First-principles data

r2SCAN on r2SCAN+rVV10 geometries run on Al₂O₃ (amorphous, 7.2 surface OH per nm²), O atom (bonded to C, and to Al of the surface) of intact adsorbed MeCHO, coverage 0.90 per nm² (remark: one small patch, and a learned potential made the glass; the surface is metastable, as it has a lower form; at best metastable, as a reacted form is lower) finished: Bader charge on O in the ground state = -1.24 e
PBEsol + transition-state theory with r2SCAN vibrations run on orthorhombic ZrSi (Cmcm), 0.2 at.% excess Si (remark: the same calculation in r2SCAN missed its lab check on diffusion in compounds; a lower path may exist) finished: -d ln D/d(1/kBT) at 300 °C, D being the net-transport (not tracer) diffusivity of Zr along b = 4.07 eV, log10 D_Zr (cm²/s) at 100 °C, ∥ b, net transport, not tracer = -59.5, log10 D_Zr (cm²/s) at 300 °C, ∥ b, net transport, not tracer = -40.4, log10 D_Zr (cm²/s) at 400 °C, ∥ b, net transport, not tracer = -35.1